Simulation summary

When TiMoSi (Ima2) is calculated with TM, the calculated VBM–CBM gap is 0.00 eV.